Formula; Symmetry; Case; Theory; Remark; Result
fluorinated α-Al2O3(1-102), with 8.2 terminal F and 8.2 bridging F per nm²; -; recoil ejection of AlF3 from the surface, kick along the outward normal to the group AlF3 as a whole with ligands that it shared with its neighbours, which has 3 Al-O and 4 F-Al bonds to the surface and whose Al lies 1.57 Å below the highest atom, 1.22 nm² cell at 0 K, one trajectory after a recoil of 9.952 eV; r²SCAN molecular dynamics; may be off, as the trajectory didn't conserve energy well; "magnetic moment enclosed by the atom-centred spheres of the AlF₃ at a simulation time of 159.21 fs 0.00 Bohr magnetons; magnetic moment enclosed by the atom-centred spheres of the AlF₃ at a simulation time of 201.02 fs 0.00 Bohr magnetons; magnetic moment enclosed by the atom-centred spheres of the AlF₃ at a simulation time of 248.85 fs 0.00 Bohr magnetons"
an O vacancy holding one H in amorphous In-Hf oxide (In:Hf = 5:1); -; -; HSE06 hybrid DFT; "a learned potential made the glass; not checked against measurements; leaves out levels buried in the valence band; some of its traps are shallow in r2SCAN, and may ionise in a larger cell"; site-to-site standard deviation of the filled Kohn-Sham defect level, q = -1 0.41 eV
wurtzite zinc oxide; P6₃mc, hexagonal; In-on-Zn substitution paired with an Ag-on-Zn substitution, charge +1, spin 1/2, about C1 symmetry, nucleus: Zn with 4 O at 1.95 to 1.99 Å, 3.05 Å from the atom with the most spin; r²SCAN on HSE06 geometries; the sign means little, as η is near 1; ⁶⁷Zn quadrupolar coupling constant C_Q -6.84 MHz
α-cristobalite SiO2(101) with 4.9 single silanols per nm²; -; "surface O atom (bonded to Si, and to Sb of the adsorbate; 0.3 Å below the adsorbate-free surface's top heavy atom) beside the adsorbed product of the step O-Sb(OEt)2* + H2O → O-Sb(OH)(OEt)* + EtOH (earlier: Sb(OEt)3 binds at O-H and loses OEt as EtOH), coverage 0.61 per nm²"; PBEsol ΔSCF on r²SCAN+rVV10 geometries; "its lab check passed, but had no case like this; the product may have lower forms; less sure, as electrons probably drifted into a level that the hole pulls down"; "O 1s binding energy (referenced to the vacuum level of the adsorbate-free surface, calibrated to one measured line) 537.33 eV; binding energy offset of the oxygen 1s photoemission peak from the substrate's own peak -0.61 eV"
amorphous In-Ga-Zn-O (In:Ga:Zn = 3:1:1); -; "O atom (bonded to 1 In, 1 Ga and 1 Zn; 2.71 Å from the defect) at interstitial H (charge -1; as H on metal; nearest metals In at 1.7 Å, Ga at 2.4 Å, Ga at 2.9 Å, In at 2.9 Å and In at 3.2 Å)"; LAK on r²SCAN geometries; "such values missed their lab check; a learned potential made the glass; usually not the lowest form at this charge"; ¹⁷O C_Q 5.88 MHz
a single Sn adatom on bare Si(100), with buckled dimers (p(2×2)); -; -; DFT (PBEsol); the same calculation in r2SCAN+rVV10 missed its lab check on metal adatoms; energy of adsorption from the free atom (negative for stable adsorption) -3.552 eV
the gas-phase ligand exchange BBr3 + TiCl4 → BBr2Cl + TiBrCl3; -; -; ωB97X-D3(BJ); -; "r_B–Cl (new bond in product 1) 1.73 Å; Mayer bond order of the new B-Cl bond in the first product 1.36; first product's Hirshfeld charge on boron 0.11 e; r(Ti–Br) for the bond formed in the second product 2.30 Å; Ti-Br Mayer BO (bond formed, product 2) 1.21; charge on the titanium centre in the second product by Hirshfeld partitioning 0.39 e"
the second transition state in the aqueous cleavage of the Nb-N bond of NbO(OH)2-NHNbO(OH)2 (a cluster model of the oxidised surface of a nitride of Nb) by HCl; -; "3 further explicit waters, etchant at 1 mol/L, its parts already together, a path on which the metal first binds the new group; at this point: Nb-N breaks and H transfer"; ωB97M-V/SMD//B3LYP-D4; -; "WBI(Nb–N_leaving) 0.06; q_IAO(central Nb) 1.75 e; net atomic charge of the leaving N from IAO population analysis -0.90 e"
diffusion of the pair of substitutional Si and a vacancy on Al sites along the coincidence interface of Al3Sc(111) with Ta-terminated WC-type TaN(0001); -; 1:4 supercell match, relative rotation 0°, with the strain (-1.6% and -1.6%) applied to TaN; DFT (PBEsol); "the same calculation in r2SCAN missed its lab check; an idealized interface"; energy of the defect at the boundary minus that of the same defect in bulk Al₃Sc -0.02 eV
HfO2; -; recoiling Hf atom, monoclinic baddeleyite structure, axes a < b < c, β = 99°, bonded to 7 O, 192-atom cell at 0 K, kicked about 3° off the line of one of its bonds, away from that neighbour, 16° from pointing at a bonded neighbour, 68° from the c axis, on a line that passes 0.6 Å from the O atom 2.1 Å ahead; r²SCAN molecular dynamics; -; "peak kinetic energy of any non-PKA atom (42.8 eV recoil) 6.0 eV; peak kinetic energy of any non-PKA atom (51.4 eV recoil) 7.6 eV; peak kinetic energy of any non-PKA atom (56.3 eV recoil) 8.5 eV; peak kinetic energy of any non-PKA atom (61.6 eV recoil) 9.4 eV"
IGZO (InGaZnO₄); R3m, rhombohedral; (0001) cleavage, ordered R3m structure (cation ordering), cleaved where atomic planes are 1.96 Å apart, O-terminated versus Ga/O-terminated surfaces; r2SCAN meta-GGA; -; "cohesive stress at a rigid separation of 1.05 Å 20.4 GPa; cohesive stress at a rigid separation of 1.4 Å 13.0 GPa; cohesive stress at a rigid separation of 1.9 Å 6.07 GPa; cohesive stress at a rigid separation of 2.6 Å 3.44 GPa; cohesive stress at a rigid separation of 3.6 Å 1.36 GPa"
O_i near the a-HfO₂/1L-WS₂ interface; -; 0.1 Å into the monolayer WS2 from interface 1, bonded to 1 S at charge 0, bonded to 1 H + 1 Hf at charge -2; HSE06+D3(BJ); one site in one model; "integrated spin density in charge state -1 1 Bohr magnetons; minimum bond length at the O atom (O–S bond), charge state -1 1.557 Å; IAO charge on the oxygen atom (q = -1) -0.89 e; maximum on-site spin moment from Hirshfeld partitioning, on W, charge state -1 0.14 Bohr magnetons"
adsorbate-free Rh(111); -; N atom (bonded to H, and to 3 Rh of the surface) of intact adsorbed NH, surface coverage 1.01 nm⁻²; r²SCAN on r²SCAN+rVV10 geometries; -; "ground-state q_Bader(N) -0.96 e; atoms-in-molecules (AIM) charge on N with the core vacancy present and its charge counted -1.08 e; ΔN_Bader of the adsorbate (core-hole state minus ground state, overestimates charge transfer) 0.94"
amorphous In-Ga-Zn oxide (In:Ga:Zn = 5:1:6); -; "In atom (bonded to 6 O; 3.81 Å from the defect) at an O vacancy with one H 2.7 Å away (charge -1; as H on metal; the missing O was bonded to 1 In, 1 Ga and 1 Zn; the metals nearest to the vacant site are Ga at 1.6 Å, Zn at 1.7 Å, In at 2.3 Å, Zn at 3.2 Å and Zn at 3.7 Å)"; r2SCAN meta-GGA; "not checked against measurements; a learned potential made the glass; it may ionize in a larger cell; metals trap two of the electrons, and in HSE06 such forms are almost never as stable as charge +1; without the cell's charged background, about 0.2 eV higher per unit of positive charge; with the core hole its sign may differ"; "initial-state In 1s binding energy relative to the average for indium in the defect-free film -0.23 eV; In 1s binding energy shift in the initial-state approximation, relative to the same atom without the defect -0.29 eV"
Ga_Hf defect near the interface between amorphous HfO₂ and the amorphous InGa₃Zn₂O₈ beneath it; -; d = 0.8 Å from interface 2 into a-HfO₂, local coordination 6 × O; HSE06 hybrid DFT; "one site in one model; a metastable level; this method missed its lab check"; "vertical trap level E_T − E_V(a-InGa₃Zn₂O₈) for charge 0 → -1 2.26 eV; reorganisation energy released in charge state -1 after vertical charge transition from 0 1.51 eV; ΔQ (0/-1) 4.6 amu^½ Å"
the reaction CH3CCHCCH3* → CH3CCHCCH2* + H* on Al-terminated NiAl(100); -; -; optB88-vdW//rev-vdW-DF2; not checked against measurements; reaction energy with each species adsorbed separately 0.07 eV